gaseous PtH2(CH3)2(cod) (cod: 1,5-cyclooctadiene) was studied in ωB97X-D3(BJ), where its μ equals 3.59 D. Within HSE06 on r2SCAN+rVV10 geometries, rutile TiO2 with 2 Al_Ti and 1 V_O per 8-f.u. cell (IrO2-clamped (110) epitaxial film, most stable arrangement identified, space group Cm) (remark: not checked against measurements) is found to have a computed band gap E_g of 3.9 eV. Within DFT (r2SCAN), Mn hopping between interstitial positions in wurtzite AlN (path: the lowest for long-range travel within one plane, charge +2) (remark: the supercell may bias an open shell's anisotropy; not checked against measurements) is found to have a lowest principal value of the elastic dipole difference, saddle point minus orientation-averaged ground state (positive = expansive) of -1.5 eV, an intermediate principal value of the saddle-point elastic dipole tensor relative to the orientation-averaged ground state (positive = expansive) of -1.1 eV and a highest principal value of the activation elastic dipole tensor (saddle point minus orientation-averaged ground state, positive for expansion) of 10.3 eV. the reaction Co(acac)2(g) + 2 SiH4(g) → CoSi2(s) + 3 C2H2(g) + 4 CO(g) + 8 H2(g) (acac: acetylacetonate) was studied in ωB97M(2) with measured sublimation enthalpies and rev-vdW-DF2's formation energy of the solid (remark: the same calculation in ωB97M-V missed its lab check), where its reaction enthalpy at 298 K equals 8.98 eV. Within PBE0-D3(BJ)//ωB97X-D3(BJ), the gas-phase dissociative ionization e⁻ + GaMe3 → GaMe2 + CH3⁺ + 2 e⁻ (remark: not checked against measurements) is found to have a 0 K thermochemical threshold energy of 13.12 eV. Within hybrid DFT (HSE06), a Fe atom occupying an In lattice site (FeIn) in c-In2O3 (charge +2, spin 3/2, on the In site with 6 O at a mean 2.18 Å, about S6 symmetry, nucleus: Fe with 6 O at 1.91 Å, part of the defect and with the most spin) is found to have a spin-up minus spin-down electron count in the atom's Voronoi cell of 3.246 electrons, a PAW-sphere s spin population of the atom of 0.021 electrons, a N_p↑ − N_p↓ in the atom's PAW sphere of 0.037 electrons and an integrated d spin density inside the atomic PAW sphere of 3.168 electrons. the gas-phase dissociative electron attachment e⁻ + PFCl2 → PFCl + Cl⁻ was studied in B2GP-PLYP-D3(BJ)//ωB97X-D3(BJ) (remark: not checked against measurements), where its 0 K thermochemical threshold energy equals -0.13 eV. the capture of a free electron by vapor-phase AlBr3(C2H4) with dissociation to AlBr3⁻ + C2H4 was studied in CCSD(T)//ωB97X-D3(BJ) (remark: not checked against measurements), where its 0 K thermochemical threshold energy equals -1.05 eV.